DFT results

At the r2SCAN level, MoFe3Al6Si2 (space group C222, No. 21) (no spin) shows a ρ of 5.22 g/cm^3 and an energy of cohesion of 4.44 eV/atom.
According to HSE06, Ba4CoS5 (space group P21/m, No. 11) has a calculated minimum vertical gap between the valence and conduction bands of 2.07 eV and a ρ of 4.34 g/cm^3.
At the r2SCAN level, Y2Fe14Co3 (space group R-3m, No. 166) shows a ρ of 7.30 g/cm^3, an energy relative to competing phases of 27 meV per atom, an energy of cohesion of 4.68 eV/atom and a density of states at the Fermi level of 0.47 per eV per atom.
According to HSE06, CuBeGaSe3 (space group Cm, No. 8) has a calculated energy band gap of 1.79 eV.
According to r2SCAN, MgScZrN3 (space group Cmcm, No. 63) has a volume of 11.4 Å3/atom.
At the r2SCAN+rVV10 level, MnGeS3 (space group C2/c, No. 15) shows a net magnetization of 0.00 μB per atom.
According to r2SCAN, Na9Li4Fe3Zr3Ti5O27 (space group P1, No. 1) (remark: the magnetic order is undecided) has a net magnetization of 0.10 μB per atom.
At the PBEsol level, UTi (0 1 0) (space group Pmma, No. 51) shows a work function Φ of 3.50 eV.